Calculated properties

Compound; System; Functional; Remark; Result
amorphous oxide of In and Zn in the atomic ratio 1:2; "Zn atom (with a share of the trapped electrons; neighbours O at 1.95, 1.99 and 2.08 Å; nearest metal Zn at 2.48 Å; 1.68 Å from the defect) at an O vacancy (charge 0; the missing O was bonded to 4 Zn; nearest metals Zn at 1.6 Å, Zn at 1.7 Å, Zn at 1.8 Å, Zn at 2.4 Å and Zn at 3.4 Å)"; DFT-r2SCAN; "such values missed their lab check; a learned potential made the glass; the sign means little, as η is near 1"; "⁶⁷Zn quadrupolar coupling constant C_Q -16.9 MHz; asymmetry parameter η of the electric field gradient tensor 0.87"
amorphous In-Ga-Zn-O (In:Ga:Zn = 1:2:1); Zn atom (bonded to 4 O at 1.87 to 2.02 Å), quenched sample no. 8, free of defects; r2SCAN with semicore states; "such values missed their lab check; a learned potential made the glass"; ⁶⁷Zn quadrupolar coupling constant C_Q -21.5 MHz
amorphous oxide of Ga and Zn in the atomic ratio 1:1; "Zn atom (bonded to 4 O; 2.58 Å from the defect) at interstitial H (charge -1; as a hydroxyl; nearest metals Ga at 2.3 Å, Zn at 2.4 Å, Zn at 2.6 Å, Zn at 2.7 Å and Zn at 2.9 Å)"; DFT-r2SCAN; "such values missed their lab check; a learned potential made the glass; metals trap two of the electrons"; "⁶⁷Zn quadrupolar coupling constant C_Q -17.5 MHz; asymmetry parameter η of the electric field gradient tensor 0.70"
amorphous oxide of Ga and Zn in the atomic ratio 2:1; Zn atom (bonded to 4 O at 1.92 to 2.09 Å), quenched sample no. 8, free of defects; r2SCAN with semicore states; "such values missed their lab check; a learned potential made the glass"; ⁶⁷Zn quadrupolar coupling constant C_Q 23.2 MHz
amorphous Ga-Zn oxide (Ga:Zn = 5:1); "Zn atom (bonded to 5 O; 3.16 Å from the defect) at an O vacancy (charge 0; the missing O was bonded to 3 Ga; nearest metals Ga at 1.5 Å, Ga at 1.8 Å, Ga at 2.4 Å, Zn at 3.2 Å and Ga at 3.5 Å)"; HSE06 on r2SCAN geometries; "such values missed their lab check; a learned potential made the glass"; ⁶⁷Zn quadrupolar coupling constant C_Q -25.5 MHz
amorphous Ga-Zn oxide (Ga:Zn = 1:5); Zn atom (bonded to 4 O at 1.98 to 2.04 Å) (the higher in coupling of 2 such), defect-free, quenched sample 6; r2SCAN with semicore states; "such values missed their lab check; a learned potential made the glass"; ⁶⁷Zn quadrupolar coupling constant C_Q 38.6 MHz
amorphous oxide of In and Zn in the atomic ratio 1:3; "Zn atom (bonded to 4 O and 1 H; to 4 O without the defect; 1.74 Å from the defect) at an O vacancy with one H 2.2 Å away (charge -1; as H on metal; the missing O was bonded to 1 In and 3 Zn; the metals nearest to the vacant site are Zn at 1.6 Å, In at 1.9 Å, Zn at 2.1 Å, Zn at 2.2 Å and Zn at 3.2 Å)"; DFT-r2SCAN; "such values missed their lab check; a learned potential made the glass; the structure isn't a minimum in HSE06; it may ionize in a larger cell; metals trap two of the electrons, and in HSE06 such forms are almost never as stable as charge +1"; "⁶⁷Zn quadrupolar coupling constant C_Q 16.5 MHz; asymmetry parameter η of the electric field gradient tensor 0.38"
amorphous In-Ga-Zn oxide (In:Ga:Zn = 2:1:3); "Zn atom (bonded to 3 O; to 4 O without the defect; 2.65 Å from the defect) at an O vacancy holding one H (charge +1; as H on metal; the missing O was bonded to 2 In and 2 Zn; nearest metals Zn at 1.8 Å, In at 2.0 Å, In at 2.5 Å, Zn at 2.7 Å and In at 3.5 Å)"; HSE06 on r2SCAN geometries; "such values missed their lab check; a learned potential made the glass"; ⁶⁷Zn quadrupolar coupling constant C_Q 52.2 MHz
amorphous InGaZnO4 cooled from the melt at 270 K/ps; "Zn atom (bonded to 4 O; 2.74 Å from the defect) at interstitial H (charge +1; as a hydroxyl; nearest metals Zn at 2.3 Å, Zn at 2.6 Å, In at 2.7 Å, Ga at 2.7 Å and Zn at 2.7 Å)"; DFT-r2SCAN; "such values missed their lab check; a learned potential made the glass"; "⁶⁷Zn quadrupolar coupling constant C_Q 23.5 MHz; asymmetry parameter η of the electric field gradient tensor 0.17"
amorphous In-Ga-Zn-O (In:Ga:Zn = 1:1:4); "Zn atom (neighbours O at 1.96, 2.04, 2.04 and 2.50 Å; H at 1.68 Å; nearest metal Zn at 2.94 Å; 1.68 Å from the defect) at an O vacancy holding two H (charge 0; as two H on metals; the missing O was bonded to 2 In and 2 Zn; nearest metals In at 2.0 Å, Zn at 2.1 Å, Zn at 2.2 Å, In at 2.9 Å and Ga at 3.1 Å)"; LAK on r2SCAN geometries; "such values missed their lab check; a learned potential made the glass"; "⁶⁷Zn quadrupolar coupling constant C_Q -14.8 MHz; asymmetry parameter η of the electric field gradient tensor 0.31"
amorphous oxide of In and Zn in the atomic ratio 2:1; "Zn atom (bonded to 4 O; 2.73 Å from the defect) at interstitial H (charge -1; as a hydroxyl; nearest metals In at 2.4 Å, In at 2.6 Å, Zn at 2.7 Å, Zn at 2.7 Å and In at 2.8 Å)"; LAK on r2SCAN geometries; "such values missed their lab check; a learned potential made the glass; it may ionize in a larger cell; metals trap two of the electrons, and in HSE06 such forms are almost never as stable as charge +1"; ⁶⁷Zn quadrupolar coupling constant C_Q 20.9 MHz
amorphous In-Zn oxide (In:Zn = 1:5); "Zn atom (bonded to 4 O; to 5 O without the defect; 3.88 Å from the defect) at interstitial H (charge -1; as a hydroxyl; nearest metals Zn at 2.3 Å, Zn at 2.3 Å, Zn at 2.6 Å, In at 2.6 Å and In at 2.6 Å)"; LAK on r2SCAN geometries; "such values missed their lab check; a learned potential made the glass; metals trap two of the electrons, and in HSE06 such forms are almost never as stable as charge +1"; ⁶⁷Zn quadrupolar coupling constant C_Q -21.1 MHz
amorphous In-Ga-Zn-O (In:Ga:Zn = 2:1:2); "Zn atom (bonded to 4 O; 2.39 Å from the defect) at interstitial H (charge +1; as a hydroxyl; nearest metals Zn at 2.4 Å, Zn at 2.4 Å, In at 2.5 Å, In at 2.6 Å and Ga at 2.7 Å)"; HSE06 on r2SCAN geometries; "such values missed their lab check; a learned potential made the glass"; ⁶⁷Zn quadrupolar coupling constant C_Q -17.4 MHz
amorphous In-Ga-Zn-O (In:Ga:Zn = 1:1:2); "Zn atom (bonded to 4 O; 3.67 Å from the defect) at interstitial H (charge +1; as a hydroxyl; nearest metals Zn at 2.3 Å, Zn at 2.4 Å, Ga at 2.8 Å, Zn at 3.1 Å and Ga at 3.2 Å)"; LAK on r2SCAN geometries; "such values missed their lab check; a learned potential made the glass"; ⁶⁷Zn quadrupolar coupling constant C_Q 30.7 MHz
amorphous In-Ga-Zn-O (In:Ga:Zn = 1:3:6); "Zn atom (bonded to 4 O; 2.42 Å from the defect) at interstitial H (charge -1; as a hydroxyl; nearest metals Zn at 2.3 Å, Zn at 2.4 Å, Ga at 2.6 Å, Zn at 2.6 Å and In at 3.0 Å)"; LAK on r2SCAN geometries; "such values missed their lab check; a learned potential made the glass; metals trap two of the electrons, and in HSE06 such forms are almost never as stable as charge +1; includes a lasting rearrangement of the glass"; ⁶⁷Zn quadrupolar coupling constant C_Q -15.1 MHz
amorphous In-Zn oxide (In:Zn = 1:1); "Zn atom (bonded to 4 O; 3.91 Å from the defect) at interstitial H (charge -1; as H on metal; nearest metals Zn at 1.6 Å, In at 2.0 Å, In at 2.7 Å, Zn at 2.7 Å and Zn at 2.8 Å)"; HSE06 on r2SCAN geometries; "such values missed their lab check; a learned potential made the glass; usually not the lowest form at this charge; includes a lasting rearrangement of the glass"; ⁶⁷Zn quadrupolar coupling constant C_Q -22.8 MHz
amorphous In-Ga-Zn-O (In:Ga:Zn = 1:4:1); "Zn atom (bonded to 4 O; 2.41 Å from the defect) at interstitial H (charge -1; as a hydroxyl; nearest metals Ga at 2.4 Å, Zn at 2.4 Å, Ga at 2.5 Å, Ga at 2.5 Å and In at 2.8 Å)"; DFT-r2SCAN; "such values missed their lab check; a learned potential made the glass; metals trap two of the electrons, and in HSE06 such forms are almost never as stable as charge +1; the sign means little, as η is near 1"; "⁶⁷Zn quadrupolar coupling constant C_Q -8.1 MHz; asymmetry parameter η of the electric field gradient tensor 0.92"
amorphous oxide of In and Zn in the atomic ratio 5:1; "Zn atom (bonded to 4 O; 3.91 Å from the defect) at an O vacancy holding two H (charge +2; as one H on metal and a hydroxyl; the missing O was bonded to 3 In; nearest metals In at 2.0 Å, In at 2.3 Å, In at 2.7 Å, Zn at 2.8 Å and In at 3.5 Å)"; HSE06 on r2SCAN geometries; "such values missed their lab check; a learned potential made the glass"; ⁶⁷Zn quadrupolar coupling constant C_Q 19.6 MHz
amorphous oxide of Ga and Zn in the atomic ratio 1:2; "Zn atom (bonded to 4 O; 2.39 Å from the defect) (the higher in coupling of 2 such) at interstitial H (charge -1; as a hydroxyl; nearest metals Zn at 2.4 Å, Zn at 2.4 Å, Zn at 2.4 Å, Zn at 2.7 Å and Ga at 2.9 Å)"; HSE06 on r2SCAN geometries; "such values missed their lab check; a learned potential made the glass; it may ionize in a larger cell; metals trap two of the electrons, and in HSE06 such forms are almost never as stable as charge +1; includes a lasting rearrangement of the glass"; ⁶⁷Zn quadrupolar coupling constant C_Q 37.8 MHz
amorphous In-Ga-Zn-O (In:Ga:Zn = 5:1:3); "Zn atom (bonded to 4 O; 3.91 Å from the defect) at an O vacancy (charge +2; the missing O was bonded to 3 In and 1 Zn; nearest metals Zn at 2.1 Å, In at 2.5 Å, In at 2.6 Å, In at 2.8 Å and Zn at 3.1 Å)"; DFT-r2SCAN; "such values missed their lab check; a learned potential made the glass; includes a lasting rearrangement of the glass"; "⁶⁷Zn quadrupolar coupling constant C_Q -21.8 MHz; asymmetry parameter η of the electric field gradient tensor 0.80"
amorphous In-Ga-Zn oxide (In:Ga:Zn = 5:1:6); "Zn atom (bonded to 4 O; 3.60 Å from the defect) at interstitial H (charge +1; as a hydroxyl; nearest metals Ga at 2.6 Å, In at 2.7 Å, In at 2.8 Å, In at 2.9 Å and Zn at 3.3 Å)"; DFT-r2SCAN; "such values missed their lab check; a learned potential made the glass"; "⁶⁷Zn quadrupolar coupling constant C_Q -24.7 MHz; asymmetry parameter η of the electric field gradient tensor 0.28"
amorphous In-Ga-Zn oxide (In:Ga:Zn = 1:3:2); "Zn atom (bonded to 4 O; 2.63 Å from the defect) at an O vacancy holding two H (charge 0; as two H on metals; the missing O was bonded to 1 Ga and 3 Zn; nearest metals Zn at 1.7 Å, Zn at 2.0 Å, Ga at 2.3 Å, Zn at 2.9 Å and Ga at 3.2 Å)"; LAK on r2SCAN geometries; "such values missed their lab check; a learned potential made the glass"; ⁶⁷Zn quadrupolar coupling constant C_Q 23.9 MHz